Simulation summary

Crystal; Space group; Case; Method; Result
SrBe11As2P6; I-4m2; -; r²SCAN+rVV10; E_form -0.42 eV atom⁻¹
Hf2CoCuSn2; P-4m2; -; Slack's formula on r²SCAN's elastic constants; κ_L (Slack, 300 K) 19.3 W m⁻¹ K⁻¹
ordered Mg0.5Zn0.5O; Pmc21; -; HSE06; E_form -2.13 eV atom⁻¹
ordered Ba0.5Ca0.5N2; C2/m; (110) surface plane; LDA; surface energy σ 0.77 J/m^2